First-principles data

crystal & symmetry & case & functional & remark & isotropic HFCC of ²⁹Si [MHz] & ²⁹Si anisotropic hyperfine parameter b (with A∥ = a + 2b) [MHz] \\
\hline
zinc-blende SiGe & F-43m & Zn on Si's site, an ordered alloy, charge 0, spin 1, about C3v symmetry, nucleus: Si with 4 Ge at 2.37 to 2.41 Å, 2.37 Å from the atom with the most spin, mean of 3 alike & hybrid DFT (HSE06) & probably depends on the cell's size; the isotropic part lacks core polarization & 3.22 & -0.69 \\